First-principles data

Compound & Case & Functional & Remark & Average bond length d$_{avg}$ in cation layer 7 counted from the face on the positive side of the polarization [Å] & Average bond length d$_{avg}$ in cation layer 8 counted from the face on the positive side of the polarization [Å] \\
\hline
Pca2_1 Hf$_{0.5}$Zr$_{0.5}$O$_{2}$ (111) slab in vacuum (8 cation layers) & polar axis c, Hf and Zr in alternate planes, in-plane lattice relaxed, with areas as cut, bare & r²SCAN+rVV10 & not checked against measurements & 2.129 & 2.111 \\
Pca2_1 ZrO$_{2}$ (101) slab in vacuum (8 cation layers) & polar axis [001], F-substituted surfaces, 2 O per 37 Å² on each face exchanged for 2 F apiece & r²SCAN+rVV10 & not checked against measurements; it may have no barrier to the lower form; only metastable & 2.146 & 2.053 \\